First-principles data

CuRhSe2 (R-3m)
functional: HSE06
theoretical energy gap: 0.00 eV

Al₂Ga₂BP₅ (R3m), +0.5% (10-10) biaxial strain
functional: HSEsol
theoretical minimum direct band gap: 1.579 eV

Ti₂S₃Te (P3m1)
functional: r²SCAN+D3(BJ)
lowest zone-center optical phonon frequency (negative if imaginary): 32.75 cm^-1

CsBr₃ (R-3m)
functional: MACE-MPA-0 (machine-learned potential)
mean atomic volume: 42.2 A^3/atom

Zn₄As₂IBr (I-4), +1.6% (100) biaxial strain
functional: MACE-MPA-0 (machine-learned potential)
mean atomic volume: 27.6 A^3/atom

Mg2CdSc6Zn3 (Cmmm)
functional: HSE06
mean atomic volume: 20.8 A^3/atom

AlBNAs (R3m), -3% (11-20) biaxial strain
functional: MS2
E_strain: 28.77 meV atom⁻¹
average in-plane stress (tensile positive): -12.83 GPa

Li2GeSe2Te (Imm2)
functional: mTASK
theoretical energy gap: 2.04 eV